| formula | space group | system | method | remark | result |
|---|---|---|---|---|---|
| elementary step HfF* → Hf* + F* on Hf/N-terminated HfN(100) | - | - | rev-vdW-DF2 | this method puts whole depositions too far uphill | reaction energy for separately adsorbed reactants and products 0.57 eV |
| GaAs | - | silver dopant on a gallium site, net magnetization 2 μB (q = 0), 1 μB (q = -1) | r²SCAN | such values missed their lab check | E(q = 0, R_eq of q = -1) − E(q = 0, R_eq of q = 0) 0.06 eV; Huang-Rhys parameter for charge state 0, from the relaxed geometry of charge state -1 4.5; effective vibrational energy ħΩ of the charge 0 state along the 0/-1 configuration coordinate 12 meV; E(q = -1, R_eq of q = 0) − E(q = -1, R_eq of q = -1) 0.07 eV; Huang-Rhys parameter for charge state -1, from the relaxed geometry of charge state 0 4.8; effective vibrational energy ħΩ of the charge -1 state along the 0/-1 configuration coordinate 13 meV |
| HfZrO4 | Pc, #7 | strontium dopant on a hafnium site, polar orthorhombic phase, Hf and Zr in alternate (001) planes, charge -1, spin 1/2, about C1 symmetry, nucleus: O with 1 O at 2.08 Å, 2 Zr at 2.19 to 2.35 Å and 2 Hf at 2.20 to 2.25 Å, 2.08 Å from the atom with the most spin | HSE | this charge is never the stable one | site-projected net spin of p character (PAW sphere) 0.307 electrons |
| clean W(110) surface | - | F atom (in F4W; bonded to W) of the adsorbed product of the step WF5* → WF4* + F* (earlier: WF6 dissociates at its bond to F), surface coverage 0.88 nm⁻² | PBEsol ΔSCF on r2SCAN+rVV10 geometries | its lab check passed, but had no case like this; the product may have lower forms | E_B(F 1s) (E_F = 0, calibrated to one experimental line) 684.67 eV |
| atomic Co adsorbed on Co/Si-terminated CoSi(100) precovered with 12.8 Si per nm² | - | in-plane cell area 1.17 nm² | optB88-vdW//rev-vdW-DF2 | the same calculation in rev-vdW-DF2 missed its lab check on clean surfaces; the surface itself rearranges | ΔE_f (reference: Co(s)) -0.18 eV; weakening of adsorption relative to the clean surface (positive if weaker) -1.26 eV |
| non-crystalline InGaZnO4 | - | In atom (bonded to 5 O; 3.01 Å from the defect) at an O vacancy with one H 2.3 Å away (charge -1; as H on metal; the missing O was bonded to 3 In and 1 Ga; the metals nearest to the vacant site are In at 1.9 Å, In at 1.9 Å, Ga at 2.1 Å, In at 2.6 Å and Ga at 3.6 Å) | r²SCAN | not checked against measurements; a learned potential made the glass; it may ionize in a larger cell; metals trap two of the electrons, and in HSE06 such forms are almost never as stable as charge +1; without the cell's charged background, about 0.2 eV higher per unit of positive charge; with the core hole its sign may differ | initial-state In 1s core-level shift (CLS) from the mean In binding energy in the defect-free film 0.12 eV; In 1s binding energy shift in the initial-state approximation, relative to the same atom without the defect 0.45 eV |
| amorphous Ga-Zn mixed oxide with a molar Ga-to-Zn ratio of 2:1 | - | O atom (bonded to 3 Ga; 2.46 Å from the defect) at an O vacancy (charge 0; the missing O was bonded to 2 Ga and 1 Zn; nearest metals Zn at 1.5 Å, Ga at 1.6 Å, Ga at 1.8 Å, Ga at 3.1 Å and Ga at 3.3 Å) | r²SCAN | not checked against measurements; a learned potential made the glass; with the core hole its sign may differ | initial-state O 1s core-level shift (CLS) from the mean O binding energy in the defect-free film -0.33 eV; O 1s binding energy shift in the initial-state approximation, relative to the same atom without the defect 0.07 eV |
| amorphous indium gallium zinc oxide with an atomic ratio of In:Ga:Zn = 1:4:1 | - | O atom (bonded to 3 Ga and 1 Zn; 2.77 Å from the defect) at an O vacancy with one H 2.0 Å away (charge -1; as H on metal; the missing O was bonded to 1 In and 2 Ga; the metals nearest to the vacant site are Ga at 1.5 Å, In at 1.6 Å, Ga at 2.3 Å, Ga at 3.3 Å and Zn at 3.6 Å) | r²SCAN | not checked against measurements; a learned potential made the glass; metals trap two of the electrons, and in HSE06 such forms are almost never as stable as charge +1; without the cell's charged background, about 0.2 eV higher per unit of positive charge; with the core hole its sign may differ | initial-state O 1s core-level shift (CLS) from the mean O binding energy in the defect-free film 0.42 eV; O 1s binding energy shift in the initial-state approximation, relative to the same atom without the defect -0.16 eV |